- orthorhombic TiNbWO8 in No. 38, Ta_Nb, on 1 of 4 sublattice sites: DFT-LDA density of states within about 0.4 eV of the Fermi level 0.514 states/eV per atom, net spin moment of the cell 0.005 μB, largest spin moment on one atom 0.001 μB
- Hf4AuS8 in F-43m: r2SCAN meta-GGA density of states within about 0.4 eV of the Fermi level 0.280 states/eV per atom
- rhombohedral ordered Sn0.125Ge0.75Si0.125 in No. 146, Ge_Sn^{×}, 32 atoms per supercell: r2SCAN meta-GGA density of states within about 0.4 eV of the Fermi level 0.126 states/eV per atom
- CsCl-type CaPd in Pm-3m: vdW-DF-cx density of states within about 0.4 eV of the Fermi level 0.377 states/eV per atom
- Hf2ZrC2N in P3m1, Nb substituting for Hf (next to 3 C and 3 N), 1 in 8: r2SCAN meta-GGA density of states within about 0.4 eV of the Fermi level 0.198 states/eV per atom
- hexagonal NbCuSe2 in No. 186, Cu_i^{×}, 32 atoms per supercell: optB88-vdW density of states within about 0.4 eV of the Fermi level 0.241 states/eV per atom
- monoclinic Ca3Cu4Si2 in No. 12: DFT-LDA density of states within about 0.4 eV of the Fermi level 0.452 states/eV per atom
- LaRuGe in P4/nmm, neutral H interstitial, 24-atom cell: rev-vdW-DF2 density of states within about 0.4 eV of the Fermi level 0.652 states/eV per atom